Computed values

gaseous SnCl3(hfac), name: trichloro(hexafluoroacetylacetonato)tin | ωB97M-V//ωB97X-D3(BJ) | proportion of C 2p character in the vertically ionised molecular orbital: 54 % | proportion of O 2p character in the vertically ionised molecular orbital: 37 % | proportion of Cl 3p character in the vertically ionised molecular orbital: 5 % | root-mean-square radius of the orbital emptied on vertical ionisation: 1.9 angstrom